According to ωB97X-D3(BJ), the gas-phase formation of InClF2 and SnCl3F from InF3 and SnCl4 via ligand exchange has a In-Cl distance (new bond in the first product) of 2.27 Å, a In-Cl Mayer bond order (new bond in the first product) of 1.09, a Hirshfeld charge on the In in the first product of 0.87 e, a Sn-F distance (new bond in the second product) of 1.89 Å, a Sn-F Mayer bond order (new bond in the second product) of 0.87 and a Hirshfeld charge on the Sn in the second product of 0.65 e.

At the ωB97X-D3(BJ) level, the transition state of the gas-phase protolysis InCl3 + PH3 → In(PH2)Cl2 + HCl (singlet path) shows a In-Cl distance (breaking bond) of 2.61 Å, a In-Cl Mayer bond order (breaking bond) of 0.48, a H-P distance (breaking bond) of 1.76 Å, a H-P Mayer bond order (breaking bond) of 0.43, a In-P distance (forming bond) of 2.49 Å and a In-P Mayer bond order (forming bond) of 0.81.